{"formula": "SnIn3Ca2", "sg": "Cm, monoclinic", "xc": "PBEsol", "lowest optical phonon at the zone centre (negative if imaginary) [cm⁻¹]": 41.34, "electron-phonon coupling constant λ": 0.583, "electrons' mean free path at 300 K [nm]": 5.026}
{"formula": "CdNa2F6", "sg": "Fm-3m, cubic", "xc": "WC", "remark": "doubtful: a missing or small moment may come from starting with too little spin, or none", "density of states within about 0.2 eV of the Fermi level [states/eV per atom]": 0.786}
{"formula": "LaIrH6", "sg": "R-3m", "xc": "r²SCAN", "hole mass (harmonic mean over directions) [m_e]": 0.468}
{"formula": "TlKGeCl5Br", "sg": "Imm2, orthorhombic", "xc": "rSCAN", "mean electron effective mass [electron masses]": 0.46}